DFT results

When a CuInP₂S₆ single layer adopting the CuInP₂S₆-type lattice (relaxed from a polar start, dipole pointing up) is calculated with LDA (remark: the same calculation in r2SCAN+rVV10 missed its lab check; another form is lower than the polar one), the height of the mobile cation above the layer's middle is 1.370 Å.